Calculated properties

* amorphous InGaO_x (In/Ga = 1/2), O atom (neighbours Ga at 1.90 Å (which has 5 O), In at 2.12 Å (5 O), In at 2.14 Å (5 O); 2.47 Å from the defect) at interstitial H (charge -1; as H on metal; nearest metals Ga at 1.6 Å, In at 2.1 Å, Ga at 2.8 Å, Ga at 2.8 Å and Ga at 2.8 Å): HSE06 ΔSCF on r²SCAN geometries (remark: not checked against measurements; a learned potential made the glass; usually not the lowest form at this charge; without the cell's charged background, about 0.2 eV higher per unit of positive charge) O 1s core-level shift (CLS) from the mean O binding energy in the pristine film -0.78 eV
* amorphous SiO2 with 4.1 OH per nm², O atom (in C2H7O3Si; bonded to C and Si) of the adsorbed product of the step O-Si(OMe)3* + H2O → O-Si(OH)(OMe)2* + MeOH (earlier: Si(OMe)4 binds at O-H and loses OMe as MeOH), coverage 0.69 per nm²: r²SCAN ΔSCF on r²SCAN+rVV10 geometries (remark: not checked against measurements; one small patch, and a learned potential made the glass; the surface is metastable, as it has a lower form; the product may have lower forms) core-level O 1s binding-energy shift (relative to O bonded to C and Si in gaseous Si(OMe)4) 0.02 eV, initial-state part of the O 1s shift (relative to O bonded to C and Si in gaseous Si(OMe)4) 0.47 eV, final-state (screening) part of the O 1s shift (relative to O bonded to C and Si in gaseous Si(OMe)4) -0.45 eV
* amorphous Si2N2O with 1.7 NH2, 3.4 OH and 3.4 NH per nm², O atom (bonded to Si of the surface) of reacted O2 (split into O (on N) and O (on Si)), coverage 0.85 per nm²: r²SCAN ΔSCF on r²SCAN+rVV10 geometries (remark: not checked against measurements; one small patch, and a learned potential made the glass; the surface is metastable, as it has a lower form; other products may be lower; less sure, as electrons probably drifted into a level that the hole pulls down) O 1s binding energy shift relative to O bonded to 2 H in gas-phase H₂O -5.32 eV, screening term in ΔEB(O 1s) relative to O bound to 2 H in H₂O(g) -4.84 eV
* a-Al₂O₃-coated a-InGaZnO₄, O atom (bonded to 3 Al at 1.77 to 1.98 Å; 2.1 Å from the defect's centre; 4.7 Å into the amorphous Al2O3 from the interface) at an O vacancy (charge +2; 4.3 Å into the amorphous Al2O3 from the interface) in a stack: PBEsol ΔSCF on HSE06 geometries (remark: atoms' shifts narrowly missed their lab check; one small model of the interface; includes a wider rearrangement of the stack) O 1s chemical shift from the average binding energy in the bulk-like region of the amorphous Al₂O₃ in the absence of the defect 0.34 eV, initial-state (IS) core-level shift ΔEIS of O 1s, with the mean binding energy inside the defect-free amorphous Al₂O₃ taken as zero 0.45 eV, O 1s CLS, screening part (ref. mean line inside defect-free a-Al₂O₃) -0.11 eV
* (100)-oriented orthorhombic Hf₀.₅Zr₀.₅O₂ on amorphous SiO₂, O atom (bonded to 1 Si at 1.70 Å, 1 Hf at 2.11 Å and 1 Zr at 2.24 Å; 2.4 Å from the defect's centre; 0.4 Å into the orthorhombic Hf0.5Zr0.5O2 from the interface) at an O vacancy with 2 La in place of Zr and Hf beside it (charge 0; 0.8 Å into the orthorhombic Hf0.5Zr0.5O2 from the interface) in a stack: PBEsol ΔSCF on HSE06 geometries (remark: atoms' shifts narrowly missed their lab check; one small model of the interface; the alloy is an ordered stand-in) O 1s core-level binding-energy shift relative to the mean line inside the defect-free orthorhombic Hf₀.₅Zr₀.₅O₂ 1.07 eV, initial-state (ground-state) contribution to the O 1s CLS vs. the mean line in pristine orthorhombic Hf₀.₅Zr₀.₅O₂ 0.58 eV, final-state (screening) component of the O 1s binding-energy shift with respect to the mean peak position inside the orthorhombic Hf₀.₅Zr₀.₅O₂ without the defect 0.49 eV
* sapphire (aluminum(III) oxide), pair made of the oxygen vacancy and substitutional hafnium on the aluminum site, charge -3, atom: O with 2 Al at 1.74 to 1.80 Å and 1 Hf at 2.17 Å, 2.2 Å from the defect: r²SCAN ΔSCF (remark: such values missed their lab check) O 1s core-level binding energy shift from the defect-free crystal -2.47 eV, initial-state term of ΔEB(O 1s) (defective minus perfect crystal) -2.12 eV, core-hole screening component of the oxygen 1s XPS chemical shift vs. the defect-free crystal -0.35 eV
* amorphous GaZnO_x (Ga/Zn = 2/1), O atom (of a hydroxyl; neighbours Ga at 1.89 Å (which has 4 O), Zn at 2.09 Å (4 O), Zn at 2.45 Å (5 O); H at 0.990 Å; 0.99 Å from the defect) at interstitial H (charge -1; as a hydroxyl; nearest metals Ga at 2.2 Å, Ga at 2.2 Å, Zn at 2.4 Å, Ga at 2.9 Å and Ga at 3.1 Å): HSE06 ΔSCF on r²SCAN geometries (remark: a learned potential made the glass; metals trap two of the electrons; without the cell's charged background, about 0.2 eV higher per unit of positive charge) O 1s core-level shift (CLS) from the mean O binding energy in the pristine film 0.87 eV
* amorphous Al2O3 on β-Ga2O3(-201), O atom (bonded to 1 H at 0.96 Å and 3 Ga at 2.02 to 2.10 Å; bonded to the added H; 1.4 Å into the β-Ga2O3 from the interface) at an O vacancy with added 2 H (charge +2; 0.6 Å into the amorphous Al2O3 from the interface) in a stack: PBEsol ΔSCF on HSE06 geometries (remark: atoms' shifts narrowly missed their lab check; one small model of the interface; the glass has partly ordered; atoms move off their sites) ΔBE (O 1s, same atom, with defect minus without) 1.74 eV, O 1s core-level shift in the initial-state approximation, with respect to the same atom in the absence of the defect 1.24 eV, final-state term of ΔEB(O 1s) relative to the same atom in the defect-free model 0.50 eV
* amorphous In2O3, O atom (neighbours In at 2.06 Å (which has 4 O), In at 2.10 Å (5 O), In at 2.21 Å (6 O); 2.65 Å from the defect) at an O vacancy (charge +2; the missing O was bonded to 3 In; nearest metals In at 2.1 Å, In at 2.2 Å, In at 2.5 Å, In at 3.4 Å and In at 3.8 Å): LAK ΔSCF on r²SCAN geometries (remark: not checked against measurements; a learned potential made the glass; without the cell's charged background, about 0.2 eV higher per unit of positive charge) O 1s core-level shift (CLS) from the mean O binding energy in the pristine film 0.33 eV
* amorphous oxide with a metal composition of In:Ga:Zn = 3:1:2, O atom (of a hydroxyl; neighbours Zn at 2.07 Å (which has 4 O), Zn at 2.07 Å (4 O), In at 2.26 Å (6 O); H at 0.967 Å; 0.97 Å from the defect) at an O vacancy holding two H (charge +2; as one H on metal and a hydroxyl; the missing O was bonded to 4 In; nearest metals In at 2.1 Å, In at 2.3 Å, In at 2.3 Å, In at 2.6 Å and Ga at 3.5 Å): r²SCAN ΔSCF (remark: a learned potential made the glass; without the cell's charged background, about 0.2 eV higher per unit of positive charge) O 1s core-level shift (CLS) from the mean O binding energy in the pristine film 1.89 eV
* baddeleyite (zirconium(IV) oxide), pair made of an oxygen interstitial and substitutional hafnium on the zirconium site, charge -2, atom: O with 3 Zr at 2.09 to 2.19 Å and 5 O at 2.36 to 2.62 Å, part of the defect: r²SCAN ΔSCF (remark: such values missed their lab check) O 1s core-level binding energy shift relative to the average over O sites in the perfect crystal -1.34 eV, initial-state O 1s binding-energy shift with respect to the O site average in the pristine crystal -1.15 eV, ΔEB(O 1s) due to final-state effects (vs. site-averaged O in the pristine host) -0.19 eV
* a-SiO₂-coated a-InGaZnO₄, O atom (bonded to 1 H at 0.97 Å, 1 Ga at 1.86 Å and 1 In at 2.35 Å; bonded to the added H; 6.3 Å into the amorphous InGaZnO4 from the interface) at C on O's site with added H (charge +5; 5.2 Å into the amorphous InGaZnO4 from the interface) in a stack: HSE06 ΔSCF (remark: atoms' shifts narrowly missed their lab check; one small model of the interface; includes a wider rearrangement of the stack; an unsure alignment; atoms move off their sites) O 1s chemical shift from the average binding energy in the bulk-like region of the amorphous InGaZnO₄ in the absence of the defect 1.63 eV
* hydroxyl-terminated hexagonal La₂O₃(0001) with a surface OH density of 10.0 nm⁻², surface O atom (bonded to 3 La, and to Zr of the adsorbate; 0.4 Å below the adsorbate-free surface's top heavy atom) beside the adsorbed product of the step O-Zr(C5H5)(NMe2)2* + H2O → O-Zr(C5H5)(NMe2)(OH)* + HNMe2 (earlier: ZrCp(NMe2)3 binds at O-H and loses NMe2 as HNMe2), coverage 0.83 per nm²: r²SCAN ΔSCF on r²SCAN+rVV10 geometries (remark: its lab check passed, but had no case like this; one of several forms of this termination; the surface is metastable, as it has a lower form; the substrate's O line converged slowly; the product may have lower forms; a little less sure, as it converged slowly) O 1s CLS relative to the substrate component 0.21 eV, O 1s XPS shift due to final-state effects, measured from the substrate's own peak 0.24 eV
* rhombohedral lanthanum aluminium oxide, pair made of a hydrogen interstitial defect and substitutional silicon on the aluminum site, charge 0, atom: O with 1 Si at 1.72 Å and 4 La at 2.33 to 3.14 Å, 1.7 Å from the defect: PBEsol ΔSCF on r²SCAN geometries (remark: such values missed their lab check) O 1s core-level binding energy shift from the defect-free crystal -0.34 eV
* clean CoSi₂(111) surface with Si–Co–Si trilayer termination, O atom (bonded to W, and to Si of the surface) of intact adsorbed WOCl4, coverage 0.91 per nm²: r²SCAN ΔSCF on r²SCAN+rVV10 geometries (remark: not checked against measurements; partly dissociated, with a bond stretched by over 18%; at best metastable, as a reacted form is lower) O 1s BE shift (after adding the work function of the surface without adsorbates, reference: O attached to W in WOCl₄ vapor) -2.70 eV, O 1s BE shift, initial-state part (adsorbate-free surface WF added, reference: O bonded to W in gas-phase WOCl₄) -0.32 eV, O 1s BE shift due to final-state effects, referenced to O bound to W in WOCl₄ vapor (WF of the adsorbate-free surface added to the BE) -2.38 eV
* amorphous oxide with a metal composition of In:Ga:Zn = 10:1:1, O atom (neighbours Zn at 2.02 Å (which has 4 O), In at 2.05 Å (5 O), In at 2.12 Å (6 O)), defect-free, quenched sample 6: r²SCAN ΔSCF (remark: not checked against measurements; a learned potential made the glass) O 1s core-level shift (CLS) from the mean O binding energy in the pristine film -0.05 eV
* Ti₃AlC–monoclinic HfO₂–Ti₃AlC junction with all three layers (001)-oriented, O atom (bonded to 1 Al at 1.90 Å and 2 Hf at 2.00 to 2.12 Å; 2.7 Å from the defect's centre; 1.9 Å into the monoclinic HfO2(001) from the electrode's outer plane) at a Ti vacancy (in the electrode's outer plane) in a stack: PBEsol ΔSCF on r²SCAN geometries (remark: atoms' shifts narrowly missed their lab check; one small model of the interface; atoms move off their sites; the stack's own moments are left out; the shift's zero is unsure by a few tenths of an eV) O 1s core-level shift relative to the mean binding energy 3 to 5.5 Å from the metal in defect-free monoclinic HfO₂(001) -0.40 eV, O 1s binding-energy shift excluding final-state screening, referenced to the average 3 to 5.5 Å from the metal in monoclinic HfO₂(001) without the defect -0.08 eV, final-state (screening) component of the O 1s binding-energy shift with respect to the mean peak position 3–5.5 Å from the metal in monoclinic HfO₂(001) without the defect -0.32 eV
* amorphous InZnO_x (In/Zn = 5/1), O atom (neighbours In at 2.13 Å (which has 5 O), In at 2.16 Å (5 O), In at 2.20 Å (6 O), In at 2.42 Å (6 O); 3.38 Å from the defect) at an O vacancy holding two H (charge 0; as two H on metals; the missing O was bonded to 2 In and 1 Zn; nearest metals Zn at 2.0 Å, In at 2.2 Å, In at 2.5 Å, Zn at 2.7 Å and In at 3.5 Å): HSE06 ΔSCF on r²SCAN geometries (remark: not checked against measurements; a learned potential made the glass; includes a lasting rearrangement of the glass) O 1s core-level shift (CLS) from the mean O binding energy in the pristine film -0.10 eV
* amorphous oxide with a metal composition of In:Ga:Zn = 2:1:2, O atom (of a hydroxyl; neighbours Ga at 1.99 Å (which has 4 O), In at 2.25 Å (5 O), In at 2.30 Å (6 O); H at 1.025 Å; 1.02 Å from the defect) at interstitial H (charge -1; as a hydroxyl; nearest metals In at 2.6 Å, In at 2.7 Å, Ga at 2.7 Å, In at 2.8 Å and In at 3.0 Å): LAK ΔSCF on r²SCAN geometries (remark: a learned potential made the glass; it may ionize in a larger cell; metals trap two of the electrons, and in HSE06 such forms are almost never as stable as charge +1; includes a lasting rearrangement of the glass; without the cell's charged background, about 0.2 eV higher per unit of positive charge) O 1s core-level shift (CLS) from the mean O binding energy in the pristine film 1.31 eV
* a-Al₂O₃-coated a-In₃GaZn₂O₈, O atom (bonded to 2 Zn at 1.97 to 2.29 Å and 2 In at 2.14 to 2.21 Å; 2.6 Å from the defect's centre; 3.2 Å into the amorphous In3GaZn2O8 from the interface) at an O vacancy (charge 0; 5.2 Å into the amorphous In3GaZn2O8 from the interface) in a stack: r²SCAN ΔSCF on HSE06 geometries (remark: atoms' shifts narrowly missed their lab check; one small model of the interface) ΔBE (O 1s, same atom, with defect minus without) -0.04 eV
* amorphous Ga-Zn oxide (Ga:Zn = 5:1), O atom (neighbours Ga at 1.77 Å (which has 4 O), Ga at 1.78 Å (4 O); 2.84 Å from the defect) at an O vacancy (charge +2; the missing O was bonded to 3 Ga; nearest metals Ga at 2.2 Å, Ga at 2.4 Å, Ga at 2.5 Å, Ga at 2.5 Å and Ga at 2.8 Å): LAK ΔSCF on r²SCAN geometries (remark: not checked against measurements; a learned potential made the glass; includes a lasting rearrangement of the glass; without the cell's charged background, about 0.2 eV higher per unit of positive charge) O 1s core-level shift (CLS) from the mean O binding energy in the pristine film -0.57 eV
* amorphous SiO₂ layer on beta-Ga₂O₃(2̄01), O atom (bonded to 2 Si at 1.62 Å with an angle of 165°; 5.5 Å from the defect's centre; 4.3 Å into the amorphous SiO2 from the interface) at an O vacancy (charge 0; 1.3 Å into the amorphous SiO2 from the interface) in a stack: HSE06 ΔSCF (remark: atoms' shifts narrowly missed their lab check; one small model of the interface; includes this model's interface dipole) total O 1s core-level shift referenced to the mean line of defect-free β-Ga₂O₃ 1.34 eV
* amorphous oxide with a metal composition of In:Ga:Zn = 1:4:1, O atom (of a hydroxyl; neighbours Ga at 1.97 Å (which has 5 O), Ga at 2.08 Å (5 O), Ga at 2.11 Å (5 O); H at 0.990 Å; 0.99 Å from the defect) at interstitial H (charge -1; as a hydroxyl; nearest metals Ga at 2.3 Å, Ga at 2.5 Å, Ga at 2.5 Å, Ga at 2.6 Å and Ga at 2.7 Å): HSE06 ΔSCF on r²SCAN geometries (remark: a learned potential made the glass; it may ionize in a larger cell; metals trap two of the electrons, and in HSE06 such forms are almost never as stable as charge +1; without the cell's charged background, about 0.2 eV higher per unit of positive charge) O 1s core-level shift (CLS) from the mean O binding energy in the pristine film 1.26 eV
* 4H-SiC(0001)/Al₂O₃ interface structure, O atom (bonded to 3 Al at 1.77 to 1.81 Å; 4.1 Å from the defect's centre; 4.4 Å into the amorphous Al2O3 from the interface at the C face (000-1) of 4H-SiC) at an O vacancy (charge +2; 2.1 Å into the amorphous Al2O3 from the interface at the C face (000-1) of 4H-SiC) in a stack: r²SCAN ΔSCF on HSE06 geometries (remark: atoms' shifts narrowly missed their lab check; one small model of the interface; includes a wider rearrangement of the stack) O 1s chemical shift from the average binding energy in the bulk-like region of the amorphous Al₂O₃ in the absence of the defect 1.05 eV